DFT results

Task: estimate the r2SCAN result for intermetallic Ag14ZnSn (Amm2).
Answer: ρλ along the worst axis 15.0 ×10⁻¹⁶ Ω m²

Task: estimate the r2SCAN result for NaY(CO3)2 (C2/c).
Answer: computed energy band gap 4.78 eV